Computed values

the reaction SiCl4* → SiCl3* + Cl* on Si-terminated tetragonal MoSi2(112) precovered with 12.1 O per nm², 1.24 nm² cell by harmonic transition-state theory on r2SCAN+rVV10//rev-vdW-DF2 (remark: the same calculation in rev-vdW-DF2 missed its lab check on clean surfaces' barriers; the surface itself rearranges; the layer has a lower arrangement that the search missed; may include a further rebuilding of the surface) → decadic logarithm of the forward rate coefficient in s⁻¹ at 200 °C -3.1, decadic logarithm of the forward rate coefficient in s⁻¹ at 300 °C -0.3, decadic logarithm of the forward rate coefficient in s⁻¹ at 400 °C 1.7
breakdown of CF3CO already adsorbed on rhodium (111) into CF3* and CO* by harmonic transition-state theory on RPBE//rev-vdW-DF2 → decadic logarithm of the forward rate coefficient in s⁻¹ at 200 °C -0.7, decadic logarithm of the forward rate coefficient in s⁻¹ at 300 °C 1.8, decadic logarithm of the forward rate coefficient in s⁻¹ at 400 °C 3.6, log10(k_rev/s⁻¹) at 300 °C, per site at unit coverages -8.3
the reaction Ru(dmbd)(CO)* → Ru(CO)* + dmbd* on Ru(10-15), dmbd: 2,3-dimethylbutadiene by harmonic transition-state theory on optB88-vdW//rev-vdW-DF2 (remark: the same calculation in rev-vdW-DF2 missed its lab check on barriers; the saddle has no imaginary mode on a rigid slab; the barrier may be too low, as DFT didn't follow the whole path) → decadic logarithm of the forward rate coefficient in s⁻¹ at 200 °C 9.0, decadic logarithm of the forward rate coefficient in s⁻¹ at 300 °C 9.8, decadic logarithm of the forward rate coefficient in s⁻¹ at 400 °C 10.3, log10(k_rev/s⁻¹) at 300 °C, per site at unit coverages 6.5
the reaction Ir(MeCp)(chd)* → Ir(MeCp)* + chd* on Ir(111), chd: 1,3-cyclohexadiene by harmonic transition-state theory on RPBE//rev-vdW-DF2 (remark: the path may rise further; only an estimate, as no saddle converged; the reactant is unbound in this method, so this means little) → decadic logarithm of the forward rate coefficient in s⁻¹ at 200 °C -2.6, decadic logarithm of the forward rate coefficient in s⁻¹ at 300 °C 0.3, decadic logarithm of the forward rate coefficient in s⁻¹ at 400 °C 2.3